DFT results

Compound & Space group & Theory & Result \\
\hline
YInS2 & R3m & r2SCAN+rVV10 & principal EFG component V$_{zz}$ at the Y site 1.46 ×10²¹ V/m²; EFG asymmetry parameter η at the Y site 0.00; principal EFG component V$_{zz}$ at the In site -3.52 ×10²¹ V/m²; EFG asymmetry parameter η at the In site 0.00; In quadrupolar coupling magnitude 65.6 MHz; highest ν$_{NQR}$(In) 10.9 MHz \\
Tl2AgRhF6 & Fm-3m & r²SCAN & principal EFG component V$_{zz}$ at the Tl site 0.00 ×10²¹ V/m²; principal EFG component V$_{zz}$ at the Ag site 0.00 ×10²¹ V/m²; principal EFG component V$_{zz}$ at the Rh site 0.00 ×10²¹ V/m²; principal EFG component V$_{zz}$ at the F site 15.1 ×10²¹ V/m²; EFG asymmetry parameter η at the F site 0.00 \\
Mg$_{3}$BN$_{3}$ & P6$_{3}$/m, hexagonal & r²SCAN & principal EFG component V$_{zz}$ at the Mg site -1.74 ×10²¹ V/m²; EFG asymmetry parameter η at the Mg site 0.80; Mg quadrupolar coupling magnitude 8.37 MHz; highest ν$_{NQR}$(Mg) 2.29 MHz; principal EFG component V$_{zz}$ at the B site 2.40 ×10²¹ V/m²; EFG asymmetry parameter η at the B site 0.00 \\
MnSn2SbO8 & Cmmm & r2SCAN+U & principal EFG component V$_{zz}$ at the Mn site 7.19 ×10²¹ V/m²; EFG asymmetry parameter η at the Mn site 0.02; Mn quadrupolar coupling magnitude 57.4 MHz; highest ν$_{NQR}$(Mn) 17.2 MHz; principal EFG component V$_{zz}$ at the Sn site 6.17 ×10²¹ V/m²; EFG asymmetry parameter η at the Sn site 0.16 \\